Formula & Space group & Case & Functional & Remark & Result \\
\hline
the gas-phase dissociative ionization e⁻ + SO2Cl2 → SOCl2 + O⁺ + 2 e⁻ & - & - & r2SCAN-D4//ωB97X-D3(BJ) & not checked against measurements & thermochemical threshold energy at 0 K 17.77 eV \\
clean Si(001)-2×1 & - & band of the Si-H stretch of SiH bonded to three Si (one mode per cell) at the reacting site after the step BH3(g) → BH2* + H* (at the two atoms of one dimer (bare Si and bare Si)), 2.4 nm² cell & rev-vdW-DF2 & the product may have lower forms & mean length of the stretching bonds 1.511 Å \\
prereaction complex for gas-phase formation of Ir(NH2NH)F5 and HF from IrF6 and N2H4 by protonolysis & - & S = 3/2 & ωB97X-D3(BJ) & - & Ir-F distance (bond that the reaction breaks) 1.95 Å; Ir-F Mayer bond order (bond that the reaction breaks) 0.60; H-N distance (bond that the reaction breaks) 1.05 Å; H-N Mayer bond order (bond that the reaction breaks) 0.86; Ir-N distance (bond that the reaction forms) 3.71 Å; Ir-N Mayer bond order (bond that the reaction forms) 0.00 \\
Ca-Hf co-doped wurtzite AlN with 8.33% Ca and 8.33% Hf on the cation sites & - & (0001) film, +3% biaxial strain, one Al40Ca4Hf4N48 SQS & HSE06 on r2SCAN+rVV10 geometries & this method missed its lab check & computed band gap (counting any defect levels) 3.73 eV \\
abstraction reaction MoO2F2 + SiH3 → MoO2F + SiH3F in the gas phase & - & - & transition-state theory with Eckart tunneling on PBE0-D3(BJ)//ωB97X-D3(BJ) & not checked against measurements; a far lower saddle may exist; overstated, as the saddle lies below the reactants & log10 of the rate constant in cm³ molecule⁻¹ s⁻¹ (100 °C, high-pressure limit) -12.5; log10 of the rate constant in cm³ molecule⁻¹ s⁻¹ (200 °C, high-pressure limit) -12.7; log10 of the rate constant in cm³ molecule⁻¹ s⁻¹ (300 °C, high-pressure limit) -12.8; log10 of the rate constant in cm³ molecule⁻¹ s⁻¹ (400 °C, high-pressure limit) -12.9 \\
a-InGaZnO (In:Ga:Zn = 2:1:2) & - & O atom (neighbours Ga at 1.82 Å (which has 4 O), Zn at 2.01 Å (4 O), In at 2.08 Å (4 O); 2.77 Å from the defect) at an O vacancy (charge +2; the missing O was bonded to 1 Ga and 3 Zn; nearest metals Ga at 2.1 Å, Zn at 2.2 Å, Zn at 2.3 Å, Zn at 2.7 Å and Zn at 3.2 Å) & r2SCAN with a full core hole & such values missed their lab check; a learned potential made the glass; includes a lasting rearrangement of the glass & shift of the onset of the O K-edge absorption (relative to the same atom without the defect) -0.17 eV; shift of the centroid of the O K-edge absorption (relative to the same atom without the defect) 0.12 eV \\
wurtzite aluminium nitride & P63mc, No. 186 & Fe at an interstitial site (Fe_i), charge state 0, 2 unpaired spins, defect concentration 1e20 cm⁻³, isotropic average & HSE06 (partly with r2SCAN force constants) + T-matrix and Boltzmann transport & the same calculation in r2SCAN missed its lab check; leaves out scattering by the defect's spin or reorientation & lattice thermal conductivity at 300 K (free paths limited by boundaries to 20 nm) 27.4 W/(m K); lattice thermal conductivity at 300 K (free paths limited by boundaries to 100 nm) 54.4 W/(m K); lattice thermal conductivity at 300 K (free paths limited by boundaries to 1000 nm) 87.9 W/(m K) \\
amorphous InGaZnO4 & - & O atom (bonded to 3 Ga; 3.18 Å from the defect) at interstitial H (charge -1; as a hydroxyl; nearest metals Ga at 2.4 Å, Ga at 2.6 Å, Zn at 2.9 Å, In at 2.9 Å and Zn at 3.0 Å) & DFT (r2SCAN) & such values missed their lab check; a learned potential made the glass; it may ionize in a larger cell; metals trap two of the electrons, and in HSE06 such forms are almost never as stable as charge +1; includes a lasting rearrangement of the glass & quadrupole coupling C_Q of ¹⁷O 5.56 MHz; field-gradient asymmetry η 0.15 \\
an isolated pair of neutral Zn and Se atoms & - & lowest electronic state found, spin-unrestricted & scalar-relativistic r2SCAN & - & expectation value of S² (1.2 Å apart) 0.00; expectation value of S² (1.3 Å apart) 0.00; expectation value of S² (1.4 Å apart) 0.00; expectation value of S² (1.5 Å apart) 0.00; expectation value of S² (1.6 Å apart) 0.00; expectation value of S² (1.8 Å apart) 0.00 \\
amorphous Ga-Zn oxide (Ga:Zn = 5:1) & - & O atom (of a hydroxyl; neighbours Zn at 1.95 Å (which has 5 O), Ga at 1.96 Å (5 O); H at 0.969 Å; 0.97 Å from the defect) at interstitial H (charge -1; as a hydroxyl; nearest metals Zn at 2.4 Å, Ga at 2.4 Å, Ga at 2.9 Å, Ga at 3.1 Å and Ga at 3.6 Å) & HSE06 on r2SCAN geometries & such values missed their lab check; a learned potential made the glass; metals trap two of the electrons, and in HSE06 such forms are almost never as stable as charge +1; includes a lasting rearrangement of the glass & quadrupole coupling C_Q of ¹⁷O 8.01 MHz; field-gradient asymmetry η 0.74 \\
non-crystalline HfO2 with 6.7 surface OH groups per square nanometer & - & reaction O-H* + Hf(NMe2)4 → O-Hf(NMe2)3* + HNMe2 (Hf(NMe2)4 = tetrakis(dimethylamido)hafnium) at a full inhibitor layer of trimethoxy(phenyl)silane (bound by SiPh(OMe)3 + H* → SiC8H11O2* + CH4O; 2.5 per nm²), at a gas pressure of 10 Pa, in a 1.19 nm² simulation cell & transition-state theory on rev-vdW-DF2//r2SCAN+rVV10 & not checked against measurements; from a constrained structure, not a true saddle; one patch of a glass that a learned potential made; the final products' energy is unknown; with estimated vibrations & log10 of the net rate per site in s⁻¹, ignoring competing reactions (150 °C) -52.7; log10 of the net rate per site in s⁻¹, ignoring competing reactions (250 °C) -43.7; log10 of the net rate per site in s⁻¹, ignoring competing reactions (350 °C) -37.5 \\
gallium zinc oxide (amorphous, 1 Ga per 1 Zn) & - & O atom (neighbours Ga at 1.84 Å (which has 4 O), Zn at 1.92 Å (4 O), Zn at 2.10 Å (4 O), Zn at 2.21 Å (4 O); 2.52 Å from the defect) at interstitial H (charge -1; as H on metal; nearest metals Zn at 1.7 Å, Zn at 1.8 Å, Ga at 2.5 Å, Zn at 3.1 Å and Ga at 3.3 Å) & DFT (r2SCAN) & not checked against measurements; a learned potential made the glass; usually not the lowest form at this charge; without the cell's charged background, about 0.2 eV higher per unit of positive charge; with the core hole its sign may differ & initial-state O 1s binding-energy shift (relative to its element's mean in the defect-free film) -0.41 eV; initial-state O 1s binding-energy shift (relative to the same atom without the defect) -0.69 eV \\